## Y6Pd2S (P2_1/c, monoclinic)
r2SCAN meta-GGA results
plasma frequency: 1.56 eV
Fermi velocity v_F (rms): 1.68 ×10⁵ m/s
ρ·λ: 36.7 ×10⁻¹⁶ Ω m²
lowest plasma frequency ω_p: 1.45 eV
maximum plasma frequency: 1.63 eV
ρλ along the most favorable axis: 34.4 ×10⁻¹⁶ Ω m²

## triclinic bikitaite (LiAlSi2O6·H2O)
r2SCAN meta-GGA results
B/G: 1.55
compressional wave velocity: 6.81 km/s
transverse wave speed c_T: 4.01 km/s
average sound velocity: 4.44 km/s
Debye temperature θ_D: 589 K
κ_min: 1.6 W m⁻¹ K⁻¹

## Pd3RhTe6 (R3)
r2SCAN meta-GGA results
real dielectric function ε_1(633 nm): -2.0
imaginary part of the relative permittivity at 633 nm: 20

## Sc5Co6Al (Cmmm, orthorhombic)
r2SCAN meta-GGA results
scandium 3d occupation number per atom: 2.0
centre of gravity of the occupied Sc 3d states with respect to the Fermi energy: -1.77 eV
cobalt 3d occupation number per atom: 7.9
centre of gravity of the occupied Co 3d states with respect to the Fermi energy: -1.68 eV
aluminum 3p occupation number per atom: 2.6
centre of gravity of the occupied Al 3p states with respect to the Fermi energy: -3.05 eV

## MgZnSeS (R3m, rhombohedral)
r2SCAN meta-GGA results
effective mass of holes in the a–b plane: 0.54 m₀
hole effective mass along [001]: 7.1 m₀

## CsRb2TlBr4 (P2/m, monoclinic)
r2SCAN+rVV10 results
C44: 13.4 GPa
C55: 13.7 GPa
C66: 8.1 GPa
C15: -7.6 GPa
C25: 7.6 GPa
C35: 0.0 GPa

## SbSeI (Pnma, orthorhombic)
r2SCAN+rVV10 results
electron density-of-states effective mass: 1.0 m₀
conduction-band effective DOS at 300 K: 2.6e+19 per cm³
energy offset of the second conduction band from the first: 0.00 eV
effective mass (holes): 1.2 m₀
hole DOS mass m_dh: 3.7 m₀
N_v at 300 K: 1.8e+20 per cm³

## NH4BeCl3 (P1, triclinic)
r2SCAN+rVV10 results
closest N–H contact distance: 1.02 Å
closest Be–Cl contact distance: 1.96 Å

## FeAsP (P2_1/c, monoclinic)
r2SCAN meta-GGA results
electron density-of-states effective mass: 2.4 m₀
conduction-band effective DOS at 300 K: 9.2e+19 per cm³
energy offset of the second conduction band from the first: 0.31 eV
effective mass (holes): 2.1 m₀
hole DOS mass m_dh: 6.0 m₀
N_v at 300 K: 3.7e+20 per cm³

## Sr2Mg(BO3)2 (C2/m, monoclinic)
r2SCAN meta-GGA results
energy above the hull (EAH): 0.0 meV/atom
cohesive energy: 6.21 eV per atom
mass density: 4.23 g/cm^3

## RbEuPS4 (P2_1/m, monoclinic)
r2SCAN+rVV10 results
m*_h,b: 21 m₀

## Pd2SbO6 (P4_2/mnm, tetragonal)
r2SCAN meta-GGA results
closest Sb–O contact distance: 2.00 Å
closest Pd–O contact distance: 2.01 Å

## LiRhIn2 (Fm-3m, cubic)
r2SCAN meta-GGA results
orbital-resolved DOS at E_F for Rh 4d (eV⁻¹ per Rh atom): 0.52
orbital-resolved DOS at E_F for In 5s (eV⁻¹ per In atom): 0.045
orbital-resolved DOS at E_F for In 5p (eV⁻¹ per In atom): 0.35

## NaBeAs (P6_3/mmc, hexagonal)
r2SCAN meta-GGA results
incompressibility: 48 GPa

## MgHf2Ru5B2 (P4/mbm)
r2SCAN meta-GGA results
D(E_F) with spin-orbit interaction: 0.79 per eV per atom
cohesive energy with SOC: 6.21 eV per atom

## RbPu4O12 (P-1, triclinic)
r2SCAN+U results
energy above the hull (EAH): 159 meV/atom
mass density: 6.83 g/cm^3